Compound	Space group	Case	Method	Remark	Result	observed
SrCu2O3	Cmmm	under biaxial strain of -2% in the (001) plane	SevenNet-l3i5 (machine-learned potential)	-	volume 13 Å³/atom	-
Sr2TiRuO6	P4/mmm	-0.75% biaxial strain in the (001) plane	PET-OMAD-S (machine-learned potential)	-	E_strained − E_unstrained 1.419 meV atom⁻¹; average in-plane normal stress (+ tensile, − compressive) -2.598 GPa	-
Hf7ZrN8	P-6m2	-	DFT (PBEsol)	-	electronic density of states near the Fermi level (within about 0.4 eV) 0.239 states/eV per atom	-
Pt2Ag2AlAs	P4mm	under biaxial strain of -0.5% in the (100) plane	DFT (PBEsol)	-	electronic density of states near the Fermi level (within about 0.2 eV) 0.547 states/eV per atom; E_strained − E_unstrained 0.266 meV atom⁻¹; average in-plane normal stress (+ tensile, − compressive) -0.498 GPa	-
ordered Cs0.5Rb0.5GeCl3	Pm	+0.8% uniaxial strain parallel to [100]	DFT (PBEsol)	doubtful	harmonic mean of the directional hole effective masses 2.215 m₀	-
germanium dibromide	-	atomically thin sheet	revPBE	-	ionization energy 6.6 eV	-
Heusler TaRu2Al	-	at a pressure of 10 GPa	PET-OMat-S (machine-learned potential)	-	volume 14 Å³/atom	-
V2WTiO8	Pm	on the lattice of Hf2WTiO8	r2SCAN+rVV10	-	electronic density of states near the Fermi level (within about 0.4 eV) 0.376 states/eV per atom; spin polarisation of the electronic states near the Fermi level 81.28 %; maximum local spin moment 1.785 Bohr magnetons	-
ordered W0.25Mo0.75S2	P63/mmc	-	PET-OMat-S+D3(BJ) (machine-learned potential)	-	G_Hill 36.74 GPa; aggregate Young's modulus Y (VRH) 91.72 GPa; highest Γ-point phonon frequency of the simulation cell 458.7 1/cm; total-energy difference E − E(ordered Pmm2) -0.111 meV atom⁻¹; Poisson's ratio (Voigt–Reuss–Hill average) 0.248	-
ScNb2Ni2O9	Cmc21	-	PBE+U	-	maximum local spin moment 1.660 Bohr magnetons	-
ordered Hf0.5Zr0.5SnSe4	C2	-3% (010) biaxial strain, out-of-plane dimension fixed	r2SCAN meta-GGA	-	electron effective mass m* 0.55 m₀	-
BaAlSiH	P3m1	-	rSCAN	doubtful	harmonic mean of the directional hole effective masses 0.799 m₀	-
CuMgS2	P-6m2	-	DFT (PBE)	-	volume 20 Å³/atom	-
galena (lead sulphide)	-	-	r2SCAN meta-GGA	-	Poisson's ratio (Voigt–Reuss–Hill average) 0.267; isotropic aggregate VP 3.743 km s⁻¹; vt (polycrystal) 2.112 km s⁻¹; Debye temperature ΘD from the average sound velocity 234.8 K	Poisson's ratio = 0.27 (cubic, polycrystal, 293 K), longitudinal speed of sound = 3.46 km/s (NaCl type), transverse speed of sound = 1910 m/s (NaCl type), Debye temperature = 228 K
ordered KTa0.5Nb0.5S3	Pmm2	-	DFT (PBE)	-	electronic density of states near the Fermi level (within about 0.2 eV) 0.131 states/eV per atom	-
Hg2SnF6	P-31m	-	DFT (PBE)	-	K0 52 GPa	-